{"compound": "rhombohedral lanthanum gallate", "system": "(11-20) slab, 5.5 Å film", "method": "revPBE+D3(BJ)", "remark": "doubtful: it includes the strain energy of another functional's geometry", "surface energy γ [J m⁻²]": 1.52}
{"compound": "ordered Cd0.2Hg0.8S", "space_group": "R3m", "system": "(11-20) slab, 6.2 Å film", "method": "MACE-MPA-0 (machine-learned potential)", "surface energy γ [J m⁻²]": 0.23}
{"compound": "TiSi", "space_group": "Cmmm", "system": "(010) surface, 6.2 Å film", "method": "revPBE", "surface energy γ [J m⁻²]": 1.08}
{"compound": "CuTa", "space_group": "R-3m", "system": "(11-20) slab, 8.4 Å film", "method": "WC", "remark": "doubtful: it includes the strain energy of another functional's geometry", "surface energy γ [J m⁻²]": 2.37}
{"compound": "antifluorite rubidium selenide", "system": "(111) slab, 4.6 Å film", "method": "DFT-PBE", "surface energy γ [J m⁻²]": 0.14}
{"compound": "ordered In0.5Ga0.5Sb", "space_group": "Pmn2_1", "system": "(100) slab, 8.9 Å film", "method": "DFT-PBE", "remark": "doubtful: it includes the strain energy of another functional's geometry", "surface energy γ [J m⁻²]": 0.30}
{"compound": "LaLi4Rb", "space_group": "P6/mmm", "system": "(11-20) slab, 7.8 Å film", "method": "PET-OMat-S (machine-learned potential)", "surface energy γ [J m⁻²]": 0.24}
{"compound": "β-Y2Si2O7", "space_group": "C2/m", "system": "(110) surface, 5.4 Å film", "method": "DFT-PBEsol", "surface energy γ [J m⁻²]": 1.14}
{"compound": "silver cobalt oxide", "space_group": "R-3m", "system": "(11-20) slab, 8.5 Å film", "method": "DFT-PBEsol", "surface energy γ [J m⁻²]": 1.53}
{"compound": "L11 NiCu", "space_group": "R-3m", "system": "(11-20) slab, 8.7 Å film", "method": "DFT-PBE", "remark": "doubtful: it includes the strain energy of another functional's geometry", "surface energy γ [J m⁻²]": 1.97}
{"compound": "Al3As2Sb", "space_group": "P3m1", "system": "(11-20) slab, 6.2 Å film", "method": "PET-OMat-S (machine-learned potential)", "surface energy γ [J m⁻²]": 0.62}
{"compound": "Pb6SSe2Te3", "space_group": "C2/m", "system": "(010) slab, 13.2 Å film", "method": "DFT-PBEsol", "surface energy γ [J m⁻²]": 0.37}
{"compound": "HfO2", "space_group": "Pbca", "system": "(001) surface, 15.3 Å film", "method": "DFT-PBE", "surface energy γ [J m⁻²]": 1.58}
{"compound": "MgO", "space_group": "Fm-3m", "system": "(110) surface, 14.9 Å film", "method": "DFT (LDA)", "remark": "doubtful: it includes the strain energy of another functional's geometry", "surface energy γ [J m⁻²]": 2.63, "experimental value": "MgO (Fm-3m): mean surface energy 1 J/m² (298 K, in vacuum or inert gas)"}
{"compound": "rutile WO2", "space_group": "P42/mnm", "system": "(001) surface, 6.7 Å film", "method": "DFT (r2SCAN)", "remark": "doubtful: it includes the strain energy of another functional's geometry", "surface energy γ [J m⁻²]": 1.76}
{"compound": "rock-salt potassium chloride", "system": "(001) slab, 18.7 Å film", "method": "DFT-PBE", "remark": "doubtful: it includes the strain energy of another functional's geometry", "surface energy γ [J m⁻²]": 0.10, "experimental value": "surface energy 0.11 J/m² ((001) face, extrapolated to 0 K, cleavage or contact angle)"}